Formula & System & Functional & Δμ⊥ per cell (TS minus unreacted surface, positive toward vacuum) [e Å] & Hirshfeld net atomic charge of the reacting silicon in the activated complex [e] & Hirshfeld net atomic charge of the reacting hydrogen in the activated complex [e] & Hirshfeld net atomic charge of the reacting tantalum in the activated complex [e] & Hirshfeld net atomic charge of the reacting chlorine in the activated complex [e] & Difference in surface-normal dipole per cell, reacted surface without any gaseous product minus the step's starting surface (positive towards the vacuum) [e Å] \\
\hline
2×1-reconstructed Si(100) surface with each dimer atom capped by a single hydrogen atom & reaction Si-H* + TaCl5 → Si-Cl* + TaHCl4 (ligand's swap with surface hydrogen), simulation cell of area 1.18 nm² & r2SCAN+rVV10 & -0.12 & 0.10 & -0.15 & 0.78 & -0.09 & -0.13 \\